Simulation summary

layered alpha-lithium aluminate, (11-20) facet, 5.6 Å film; GGA-PBEsol; surface energy 2.1 J/m²
ScAlGa2O6 (space group R3); MACE-MPA-0 (machine-learned potential); bulk modulus 191 GPa
rock-salt scandium antimonide (space group Fm-3m), neutral Sc-on-Sb antisite (Sc(Sb)), 32-atom cell, Sb-rich; MACE-MPA-0 (machine-learned potential); formation energy 5.5 eV
ordered Cd0.5Zn0.5S0.5Se0.5 (space group R3m), (11-20) facet, 6.1 Å film; PET-MAD-S 1.6 (machine-learned potential); surface energy 0.5 J/m²
alpha-quartz SiO2 (space group P3221), (0001) surface, 9.2 Å film; HSE06@PBE; theoretical band gap 5.5 eV [experimental value: bulk SiO2 (hexagonal, P3121): band gap = 8.9 eV (direct)]
LuAgV4O12 (space group P-1), neutral native vanadium interstitial, 36-atom cell; GGA-PBEsol (remark: doubtful); largest spin moment on one atom 0.912 μB
TiMoS4 (space group Pm), two-dimensional crystal, 2 layers; DFT-LDA; cleavage energy 0.4 J/m²
ordered Ge0.5Sn0.5O2 (space group Cmmm), (010) facet, 13.3 Å film; DFT-LDA; ionization potential 7.8 eV